Computed values

According to r²SCAN + Boltzmann transport with a constant mean free path, Rh3Te2 in Cmcm (r2SCAN structure, axes a < c < b) (remark: this method missed its lab check; the mean Hall coefficient's sign depends on the scattering that is assumed; the bands' parts of the mean Hall coefficient nearly cancel, so unequal scattering could change even its sign; so anisotropic that a polycrystal's value can lie far from the mean) has a weak-field ordinary Hall coefficient at 295 K with the magnetic field along the a axis of -4.30 ×10⁻¹⁰ m³/C, a low-field ordinary Hall constant at 295 K for a field applied along the b direction (positive if hole-like) of 0.801 ×10⁻¹⁰ m³/C, a RH (ordinary, B → 0, B ∥ c, T = 295 K, negative if electron-like) of 1.45 ×10⁻¹⁰ m³/C and a direction-averaged ordinary low-field Hall coefficient RH at 295 K (negative for electrons) of -0.682 ×10⁻¹⁰ m³/C. At the LAK + Boltzmann transport with a constant mean free path level, Sn2PdLa in Cmcm (r2SCAN structure, axes a < c < b) (remark: the same calculation in r2SCAN missed its lab check; a component's sign depends on the scattering that is assumed; so anisotropic that a polycrystal's value can lie far from the mean) shows a weak-field ordinary Hall coefficient at 295 K with the magnetic field along the a axis of 8.38 ×10⁻¹⁰ m³/C, a low-field ordinary Hall constant at 295 K for a field applied along the b direction (positive if hole-like) of 1.79 ×10⁻¹⁰ m³/C, a RH (ordinary, B → 0, B ∥ c, T = 295 K, negative if electron-like) of -0.495 ×10⁻¹⁰ m³/C and a direction-averaged ordinary low-field Hall coefficient RH at 295 K (negative for electrons) of 3.23 ×10⁻¹⁰ m³/C. At the r²SCAN + spin-orbit coupling + Boltzmann transport with a constant mean free path level, IrGe in Pnma (r2SCAN structure, axes b < a < c) (remark: the same calculation in r2SCAN missed its lab check; so anisotropic that a polycrystal's value can lie far from the mean) shows a weak-field ordinary Hall coefficient at 295 K with the magnetic field along the a axis of 1.51 ×10⁻¹⁰ m³/C, a low-field ordinary Hall constant at 295 K for a field applied along the b direction (positive if hole-like) of 2.31 ×10⁻¹⁰ m³/C, a RH (ordinary, B → 0, B ∥ c, T = 295 K, negative if electron-like) of 1.95 ×10⁻¹⁰ m³/C and a direction-averaged ordinary low-field Hall coefficient RH at 295 K (negative for electrons) of 1.92 ×10⁻¹⁰ m³/C. According to RPBE + Boltzmann transport with electron-phonon scattering, L12 Pt3Zn in Pm-3m (remark: the same calculation in r2SCAN missed its lab check on Hall coefficients for a constant mean free path) has an ordinary low-field Hall coefficient RH at 295 K (negative for electrons) of 0.868 ×10⁻¹⁰ m³/C and a Hall mobility limited by electron-phonon scattering at T = 295 K of 5.1 cm² V⁻¹ s⁻¹. According to HSE06 + Boltzmann transport with a constant mean free path, IrZr in Cmcm (r2SCAN structure, axes a < c < b) (remark: the same calculation in r2SCAN missed its lab check; a component's sign depends on the scattering that is assumed; so anisotropic that a polycrystal's value can lie far from the mean) has a weak-field ordinary Hall coefficient at 295 K with the magnetic field along the a axis of 13.9 ×10⁻¹⁰ m³/C, a low-field ordinary Hall constant at 295 K for a field applied along the b direction (positive if hole-like) of 1.57 ×10⁻¹⁰ m³/C, a RH (ordinary, B → 0, B ∥ c, T = 295 K, negative if electron-like) of 3.99 ×10⁻¹⁰ m³/C and a direction-averaged ordinary low-field Hall coefficient RH at 295 K (negative for electrons) of 6.48 ×10⁻¹⁰ m³/C. According to r²SCAN + Boltzmann transport with a constant mean free path, RhTaGe in Pnma (r2SCAN structure, axes b < a < c) (remark: this method missed its lab check; the mean Hall coefficient's sign depends on the scattering that is assumed; the bands' parts of the mean Hall coefficient nearly cancel, so unequal scattering could change even its sign) has a weak-field ordinary Hall coefficient at 295 K with the magnetic field along the a axis of 25.3 ×10⁻¹⁰ m³/C, a low-field ordinary Hall constant at 295 K for a field applied along the b direction (positive if hole-like) of 21.5 ×10⁻¹⁰ m³/C, a RH (ordinary, B → 0, B ∥ c, T = 295 K, negative if electron-like) of -5.43 ×10⁻¹⁰ m³/C and a direction-averaged ordinary low-field Hall coefficient RH at 295 K (negative for electrons) of 13.8 ×10⁻¹⁰ m³/C. According to r²SCAN + Boltzmann transport with a constant relaxation time, Chevrel-type Mo6CdS8 (r2SCAN structure) (remark: this method missed its lab check on Hall coefficients for a constant mean free path) has a weak-field ordinary Hall coefficient at 295 K with the magnetic field along the a axis of 0.336 ×10⁻¹⁰ m³/C, a RH (ordinary, B → 0, B ∥ c, T = 295 K, negative if electron-like) of -8.64 ×10⁻¹⁰ m³/C and a direction-averaged ordinary low-field Hall coefficient RH at 295 K (negative for electrons) of -2.66 ×10⁻¹⁰ m³/C. At the r²SCAN + spin-orbit coupling + Boltzmann transport with a constant mean free path level, Rh3ScC in Pm-3m (r2SCAN structure) (remark: the same calculation in r2SCAN missed its lab check; its Fermi surface is small, so slight doping could change this greatly) shows an ordinary low-field Hall coefficient RH at 295 K (negative for electrons) of 14.6 ×10⁻¹⁰ m³/C. According to HSE06 + Boltzmann transport with a constant relaxation time, Zr2PdH2 in I4/mmm (r2SCAN structure) (remark: the same calculation in r2SCAN missed its lab check on Hall coefficients for a constant mean free path) has a weak-field ordinary Hall coefficient at 295 K with the magnetic field along the a axis of -0.808 ×10⁻¹⁰ m³/C, a RH (ordinary, B → 0, B ∥ c, T = 295 K, negative if electron-like) of 0.556 ×10⁻¹⁰ m³/C and a direction-averaged ordinary low-field Hall coefficient RH at 295 K (negative for electrons) of -0.353 ×10⁻¹⁰ m³/C. At the PBEsol + Boltzmann transport with a constant relaxation time level, Pd4Lu3 in R-3 (r2SCAN structure) (remark: the same calculation in r2SCAN missed its lab check on Hall coefficients for a constant mean free path; the mean Hall coefficient's sign depends on the scattering that is assumed) shows a weak-field ordinary Hall coefficient at 295 K with the magnetic field along the a axis of -1.93 ×10⁻¹⁰ m³/C, a RH (ordinary, B → 0, B ∥ c, T = 295 K, negative if electron-like) of -1.10 ×10⁻¹⁰ m³/C and a direction-averaged ordinary low-field Hall coefficient RH at 295 K (negative for electrons) of -1.66 ×10⁻¹⁰ m³/C. At the LAK + Boltzmann transport with a constant relaxation time level, BaGe in Cmcm (r2SCAN structure, axes c < a < b) (remark: the same calculation in r2SCAN missed its lab check on Hall coefficients for a constant mean free path; the mean Hall coefficient's sign depends on the scattering that is assumed; so anisotropic that a polycrystal's value can lie far from the mean) shows a weak-field ordinary Hall coefficient at 295 K with the magnetic field along the a axis of -2.58 ×10⁻¹⁰ m³/C, a low-field ordinary Hall constant at 295 K for a field applied along the b direction (positive if hole-like) of 86.9 ×10⁻¹⁰ m³/C, a RH (ordinary, B → 0, B ∥ c, T = 295 K, negative if electron-like) of -19.6 ×10⁻¹⁰ m³/C and a direction-averaged ordinary low-field Hall coefficient RH at 295 K (negative for electrons) of 21.6 ×10⁻¹⁰ m³/C. According to PBEsol + Boltzmann transport with a constant relaxation time, NiZrH3 in Cmcm (r2SCAN structure, axes a < c < b) (remark: the same calculation in r2SCAN missed its lab check on Hall coefficients for a constant mean free path; a component's sign depends on the scattering that is assumed) has a weak-field ordinary Hall coefficient at 295 K with the magnetic field along the a axis of 0.049 ×10⁻¹⁰ m³/C, a low-field ordinary Hall constant at 295 K for a field applied along the b direction (positive if hole-like) of -0.199 ×10⁻¹⁰ m³/C, a RH (ordinary, B → 0, B ∥ c, T = 295 K, negative if electron-like) of 2.04 ×10⁻¹⁰ m³/C and a direction-averaged ordinary low-field Hall coefficient RH at 295 K (negative for electrons) of 0.629 ×10⁻¹⁰ m³/C. At the HSE06 + Boltzmann transport with a constant relaxation time level, MgZn2-type CaLi2 (r2SCAN structure) (remark: the same calculation in r2SCAN missed its lab check on Hall coefficients for a constant mean free path; a component's sign depends on the scattering that is assumed) shows a weak-field ordinary Hall coefficient at 295 K with the magnetic field along the a axis of -2.55 ×10⁻¹⁰ m³/C, a RH (ordinary, B → 0, B ∥ c, T = 295 K, negative if electron-like) of -2.48 ×10⁻¹⁰ m³/C and a direction-averaged ordinary low-field Hall coefficient RH at 295 K (negative for electrons) of -2.52 ×10⁻¹⁰ m³/C. According to r²SCAN + Boltzmann transport with a constant mean free path, Ni5La2C3 in P4/mbm (r2SCAN structure) (remark: this method missed its lab check) has a weak-field ordinary Hall coefficient at 295 K with the magnetic field along the a axis of 27.8 ×10⁻¹⁰ m³/C, a RH (ordinary, B → 0, B ∥ c, T = 295 K, negative if electron-like) of 49.7 ×10⁻¹⁰ m³/C and a direction-averaged ordinary low-field Hall coefficient RH at 295 K (negative for electrons) of 35.1 ×10⁻¹⁰ m³/C. At the PBEsol + Boltzmann transport with a constant mean free path level, Nb5Se4 in I4/m (r2SCAN structure) (remark: the same calculation in r2SCAN missed its lab check) shows a weak-field ordinary Hall coefficient at 295 K with the magnetic field along the a axis of -0.939 ×10⁻¹⁰ m³/C, a RH (ordinary, B → 0, B ∥ c, T = 295 K, negative if electron-like) of -5.39 ×10⁻¹⁰ m³/C and a direction-averaged ordinary low-field Hall coefficient RH at 295 K (negative for electrons) of -2.42 ×10⁻¹⁰ m³/C. According to r²SCAN + Boltzmann transport with a constant mean free path, PdAsS in P213 (r2SCAN structure) (remark: this method missed its lab check; the mean Hall coefficient's sign depends on the scattering that is assumed) has an ordinary low-field Hall coefficient RH at 295 K (negative for electrons) of 5.04 ×10⁻¹⁰ m³/C. At the r²SCAN + Boltzmann transport with a constant mean free path level, CsCl-type CuSc (r2SCAN structure) (remark: this method missed its lab check; the bands' parts of the mean Hall coefficient nearly cancel, so unequal scattering could change even its sign) shows an ordinary low-field Hall coefficient RH at 295 K (negative for electrons) of 0.298 ×10⁻¹⁰ m³/C. According to r²SCAN + spin-orbit coupling + Boltzmann transport with a constant relaxation time, Hf2CuSi4 in Cmcm (r2SCAN structure, axes c < a < b) (remark: the same calculation in r2SCAN missed its lab check on Hall coefficients for a constant mean free path; a component's sign depends on the scattering that is assumed; so anisotropic that a polycrystal's value can lie far from the mean) has a weak-field ordinary Hall coefficient at 295 K with the magnetic field along the a axis of 8.03 ×10⁻¹⁰ m³/C, a low-field ordinary Hall constant at 295 K for a field applied along the b direction (positive if hole-like) of -1.12 ×10⁻¹⁰ m³/C, a RH (ordinary, B → 0, B ∥ c, T = 295 K, negative if electron-like) of 8.33 ×10⁻¹⁰ m³/C and a direction-averaged ordinary low-field Hall coefficient RH at 295 K (negative for electrons) of 5.08 ×10⁻¹⁰ m³/C. According to r²SCAN + spin-orbit coupling + Boltzmann transport with a constant mean free path, PbMgCa in Pnma (r2SCAN structure, axes b < a < c) (remark: the same calculation in r2SCAN missed its lab check; its Fermi surface is small, so slight doping could change this greatly) has a weak-field ordinary Hall coefficient at 295 K with the magnetic field along the a axis of -56.2 ×10⁻¹⁰ m³/C, a low-field ordinary Hall constant at 295 K for a field applied along the b direction (positive if hole-like) of -20.1 ×10⁻¹⁰ m³/C, a RH (ordinary, B → 0, B ∥ c, T = 295 K, negative if electron-like) of -1.75 ×10⁻¹⁰ m³/C and a direction-averaged ordinary low-field Hall coefficient RH at 295 K (negative for electrons) of -26.0 ×10⁻¹⁰ m³/C. At the r²SCAN + spin-orbit coupling + Boltzmann transport with a constant relaxation time level, Nb4B3C2 in Cmcm (r2SCAN structure, axes c < a < b) (remark: the same calculation in r2SCAN missed its lab check on Hall coefficients for a constant mean free path; so anisotropic that a polycrystal's value can lie far from the mean) shows a weak-field ordinary Hall coefficient at 295 K with the magnetic field along the a axis of -2.22 ×10⁻¹⁰ m³/C, a low-field ordinary Hall constant at 295 K for a field applied along the b direction (positive if hole-like) of -5.92 ×10⁻¹⁰ m³/C, a RH (ordinary, B → 0, B ∥ c, T = 295 K, negative if electron-like) of -2.46 ×10⁻¹⁰ m³/C and a direction-averaged ordinary low-field Hall coefficient RH at 295 K (negative for electrons) of -3.53 ×10⁻¹⁰ m³/C. At the HSE06 + Boltzmann transport with a constant mean free path level, B2 PtSc (r2SCAN structure) (remark: the same calculation in r2SCAN missed its lab check; the lattice has imaginary phonons at 295 K in one or more functionals) shows an ordinary low-field Hall coefficient RH at 295 K (negative for electrons) of 0.023 ×10⁻¹⁰ m³/C. According to HSE06 + Boltzmann transport with a constant mean free path, OsSc3C4 in C2/m (r2SCAN structure, axes b < c < a) (remark: the same calculation in r2SCAN missed its lab check; may not be converged; so anisotropic that a polycrystal's value can lie far from the mean) has a direction-averaged ordinary low-field Hall coefficient RH at 295 K (negative for electrons) of 2.96 ×10⁻¹⁰ m³/C. At the LAK + Boltzmann transport with a constant relaxation time level, ScAuAl in P-62c (r2SCAN structure) (remark: the same calculation in r2SCAN missed its lab check on Hall coefficients for a constant mean free path; so anisotropic that a polycrystal's value can lie far from the mean) shows a weak-field ordinary Hall coefficient at 295 K with the magnetic field along the a axis of 2.98 ×10⁻¹⁰ m³/C, a RH (ordinary, B → 0, B ∥ c, T = 295 K, negative if electron-like) of 40.1 ×10⁻¹⁰ m³/C and a direction-averaged ordinary low-field Hall coefficient RH at 295 K (negative for electrons) of 15.4 ×10⁻¹⁰ m³/C. According to r²SCAN + Boltzmann transport with a constant relaxation time, KB6 in Pm-3m (r2SCAN structure) (remark: this method missed its lab check on Hall coefficients for a constant mean free path) has an ordinary low-field Hall coefficient RH at 295 K (negative for electrons) of 3.13 ×10⁻¹⁰ m³/C. According to r²SCAN + spin-orbit coupling + Boltzmann transport with a constant relaxation time, paolovite (SnPd2) (r2SCAN structure, axes b < a < c) (remark: the same calculation in r2SCAN missed its lab check on Hall coefficients for a constant mean free path; a component's sign depends on the scattering that is assumed) has a weak-field ordinary Hall coefficient at 295 K with the magnetic field along the a axis of 0.793 ×10⁻¹⁰ m³/C, a low-field ordinary Hall constant at 295 K for a field applied along the b direction (positive if hole-like) of -3.03 ×10⁻¹⁰ m³/C, a RH (ordinary, B → 0, B ∥ c, T = 295 K, negative if electron-like) of 2.01 ×10⁻¹⁰ m³/C and a direction-averaged ordinary low-field Hall coefficient RH at 295 K (negative for electrons) of -0.076 ×10⁻¹⁰ m³/C. At the PBEsol + Boltzmann transport with a constant relaxation time level, ZrB12 in Fm-3m (r2SCAN structure) (remark: the same calculation in r2SCAN missed its lab check on Hall coefficients for a constant mean free path) shows an ordinary low-field Hall coefficient RH at 295 K (negative for electrons) of -2.44 ×10⁻¹⁰ m³/C. At the HSE06 + Boltzmann transport with a constant mean free path level, Ag (r2SCAN structure) (remark: the same calculation in r2SCAN missed its lab check) shows an ordinary low-field Hall coefficient RH at 295 K (negative for electrons) of -0.695 ×10⁻¹⁰ m³/C. According to HSE06 + Boltzmann transport with a constant mean free path, A15 V3Sb in Pm-3n (r2SCAN structure) (remark: the same calculation in r2SCAN missed its lab check; this method found a gap on its coarse mesh, which may be false) has an ordinary low-field Hall coefficient RH at 295 K (negative for electrons) of -12.2 ×10⁻¹⁰ m³/C. According to r²SCAN + spin-orbit coupling + Boltzmann transport with a constant relaxation time, NbPdSi in Pnma (r2SCAN structure, axes b < a < c) (remark: the same calculation in r2SCAN missed its lab check on Hall coefficients for a constant mean free path) has a weak-field ordinary Hall coefficient at 295 K with the magnetic field along the a axis of -3.56 ×10⁻¹⁰ m³/C, a low-field ordinary Hall constant at 295 K for a field applied along the b direction (positive if hole-like) of -5.85 ×10⁻¹⁰ m³/C, a RH (ordinary, B → 0, B ∥ c, T = 295 K, negative if electron-like) of -2.67 ×10⁻¹⁰ m³/C and a direction-averaged ordinary low-field Hall coefficient RH at 295 K (negative for electrons) of -4.02 ×10⁻¹⁰ m³/C. According to r²SCAN + Boltzmann transport with a constant relaxation time, Ga4Pt13Y6 in Im-3m (r2SCAN structure) (remark: this method missed its lab check on Hall coefficients for a constant mean free path; the mean Hall coefficient's sign depends on the scattering that is assumed) has an ordinary low-field Hall coefficient RH at 295 K (negative for electrons) of -4.00 ×10⁻¹⁰ m³/C. According to PBEsol + Boltzmann transport with a constant mean free path, InNi2Y2 in P4/mbm (r2SCAN structure) (remark: the same calculation in r2SCAN missed its lab check; a component's sign depends on the scattering that is assumed) has a weak-field ordinary Hall coefficient at 295 K with the magnetic field along the a axis of 0.756 ×10⁻¹⁰ m³/C, a RH (ordinary, B → 0, B ∥ c, T = 295 K, negative if electron-like) of -3.38 ×10⁻¹⁰ m³/C and a direction-averaged ordinary low-field Hall coefficient RH at 295 K (negative for electrons) of -0.624 ×10⁻¹⁰ m³/C. At the LAK + Boltzmann transport with a constant mean free path level, InAuSr in Pnma (r2SCAN structure, axes b < a < c) (remark: the same calculation in r2SCAN missed its lab check; the mean Hall coefficient's sign depends on the scattering that is assumed) shows a weak-field ordinary Hall coefficient at 295 K with the magnetic field along the a axis of -1.62 ×10⁻¹⁰ m³/C, a low-field ordinary Hall constant at 295 K for a field applied along the b direction (positive if hole-like) of -1.79 ×10⁻¹⁰ m³/C, a RH (ordinary, B → 0, B ∥ c, T = 295 K, negative if electron-like) of 0.900 ×10⁻¹⁰ m³/C and a direction-averaged ordinary low-field Hall coefficient RH at 295 K (negative for electrons) of -0.835 ×10⁻¹⁰ m³/C.